Simulation summary

When the reaction MoO2Br2 → MoO2Br* + Br* on bare tungsten(110) (1.13 nm² surface unit cell) is calculated with r2SCAN+rVV10 (remark: this method missed its lab check on barriers; a higher saddle may lie on the way; a lower, reacted state exists; the saddle may be that of another motion), the activation energy from the adsorbed state is 0.07 eV.

We ran transition-state theory on optB88-vdW//r2SCAN+rVV10 on the reaction HfCp(NMe2)3 → Hf(C5H5)(NMe2)2* + NMe2* (HfCp(NMe2)3 = (cyclopentadienyl)tris(dimethylamido)hafnium) at a full inhibitor layer of 1-octanethiol (bound by OctSH → C8H17S* + ½ H2; 5.7 per nm²) on bare Ru(0001) (1.57 nm² cell, gas at 10 Pa) (remark: not checked against measurements; a structure isn't fully relaxed; a surface atom is drawn up, over an unknown barrier; from a constrained structure, not a true saddle; the final products' energy is unknown; the inhibitors move aside, over an unknown barrier; with estimated vibrations) and found that its log10 of the net rate per site in s⁻¹ at 150 °C, ignoring competing reactions is -90.5, its log10 of the net rate per site in s⁻¹ at 250 °C, ignoring competing reactions is -74.6 and its log10 of the net rate per site in s⁻¹ at 350 °C, ignoring competing reactions is -63.7.